Simulation summary

When bismuth replacing tin (BiSn) in 2H-SnS<sub>2</sub> (P-3m1, No. 164) (doped at 1 in 9, biaxially strained by -2.4% in the (0001) plane) is calculated with PBE+D3(BJ), the lattice constant a is 3.579 Å, the lattice constant c is 5.927 Å, the mean distance from the doped site to its 6 nearest neighbours is 2.679 Å and the change in volume per atom is 0.473 %.
We ran PBE+D3(BJ) on the (11-20) surface of AgAl (R-3m) (10.2 Å film) and found that its density of states within about 0.2 eV of the Fermi level is 0.379 states/eV per atom.